Simulation summary

DFT (r2SCAN) gives monoclinic Nd$_8$Ti$_8$O$_{19}$Se$_9$ in Pm an E$_f$ of -2.98 eV atom⁻¹.
DFT (r2SCAN) predicts that monoclinic CsRbPb$_2$Br$_6$ in Pm has an E$_f$ of -1.47 eV atom⁻¹.
hybrid DFT (HSE06) predicts that SbTeCl in P3m1 has a computed band gap E$_g$ of 1.53 eV.
DFT-PBEsol gives tetragonal PdCu$_2$ in I4/mmm (wavelength: 850, thickness: 10) a volume-normalized absorption cross-section of a small spherical particle in water, averaged over λ = 400–700 nm of 20.6 μm² per μm³, a volume-normalized absorption cross-section of a small spherical particle in water, averaged over λ = 700–1350 nm of 4.3 μm² per μm³ and a ⟨ε$_2$^inter⟩ (λ = 800–2500 nm) of 27.3.